DFT results

With r2SCAN+rVV10, we obtain for ZrPb3O5 (Pca2_1, orthorhombic) a formation energy of -2.1 eV per atom. With DFT (r2SCAN), we obtain for GaCuMn4 (P4/mmm, tetragonal) a formation energy of -0.1 eV per atom. Calculations on AlNi2Co7 (P2/m, monoclinic) with DFT (r2SCAN) yield a formation energy of -0.1 eV per atom. With r2SCAN+U+rVV10, we obtain for TiNi2BiO6 (C2, monoclinic) a formation energy of -1.7 eV per atom.